Simulation summary

Calculations on Pb2HfTiS6 (Pmm2) (at 6 GPa) with DFT (PBE) (remark: doubtful) yield a me* of 0.40 m_0. With CHGNet 0.3.0 (machine-learned potential), we obtain for Hf5NbC3N3 (P3m1) ((0001) in-plane biaxial strain of +0.5%) a V/N of 12.0 Å³/atom.